Computed values

r2SCAN+rVV10 with HSE06 band edges run on single-layer HfS₂/Pb (111) (remark: this method failed a lab check: a barrier's change between two contacts, against spectra) finished: n-type barrier height = 0.250 eV, p-type barrier height = 1.80 eV